First-principles data

Calculations on a Sc–Zr defect pair (ScAl–ZrAl) in AlN (in its lowest form at each charge) with DD-r2SCAN (remark: not checked against measurements) yield a lowest eigenvalue of the elastic dipole tensor in charge state 0 (positive for lattice expansion) of 20.6 eV, an intermediate eigenvalue of the elastic dipole tensor in charge state 0 (positive for lattice expansion) of 23.7 eV and a highest principal component of the elastic dipole tensor, P_max (charge state 0, positive for expansion of the host) of 27.9 eV.
With HSEsol, we obtain for a Ca–Ge defect pair (CaGa–GeGa) in GaN (in its lowest form at each charge) (remark: not checked against measurements) a P_min (q = +1, E_F at VBM), lowest principal value of the elastic dipole tensor P_ij (P > 0 for expansion) of 9.0 eV, a median eigenvalue of P_ij for q = +1 and E_F = E_v (positive = lattice expansion) of 14.5 eV and a P_1 in the +1 charge state for E_F = E_v (elastic dipole principal values ordered P_1 ≥ P_2 ≥ P_3, positive for dilatation of the crystal) of 14.8 eV.